Calculated properties

ωB97X-D3(BJ) predicts that the saddle point for the gas-phase Si(NH2)3(OCH3) + NH3 → Si(NH2)4 + CH3OH protonolysis reaction (along the singlet reaction coordinate) has a Si-O distance (breaking bond) of 2.13 Å, a bond order (Mayer) of the Si–O bond undergoing cleavage of 0.47, a H-N distance (breaking bond) of 1.21 Å, a bond order (Mayer) of the H–N bond undergoing cleavage of 0.57, an incipient Si–N bond distance of 1.87 Å and a Mayer bond order of the forming Si-N bond of 0.83. B3LYP-D4/C-PCM gives the intermediate in the aqueous cleavage of the Si-O bond of Si(OH)3-OC(O)CH3 (a cluster model of deposited SiO2) by F⁻ (3 further explicit waters, etchant at 1 mol/L, associative path; at this point: adduct) a r(Si–O_leaving) of 1.941 Å, a new Si–F bond length of 1.679 Å and a ∠(new ligand–central atom–leaving group) of 176 degrees.